Computed values

Calculations on hexagonal Sr<sub>2</sub>Pt<sub>5</sub>Cd<sub>5</sub> (P-6m2) with SevenNet-l3i5 (machine-learned potential) yield an enthalpy of formation of -0.51 eV per atom.

Calculations on orthorhombic GaAl<sub>2</sub>BSb<sub>4</sub> (Pmm2) with DFT (LDA) (remark: doubtful: the gap is so narrow that the bands may be inverted) yield an electron effective mass m* of 0.14 m₀.